First-principles data

Calculations on HgBiAs (P3m1) with r²SCAN+rVV10 yield an elongation of the equilibrium shape of 1, a flatness of the equilibrium shape of 1.15, a share of the equilibrium shape on its main form of face of 27 %, a mean surface energy of the equilibrium shape of 0.46 J/m², a formation energy of a 5 nm particle of 0.152 eV per atom and a sphericity of the equilibrium shape of 0.96.

Calculations on (NO2)8(IF6)(PF6)7 (Pm) (ISPIN = 1) with HSE06+D3 yield a density of 2.65 g/cm³.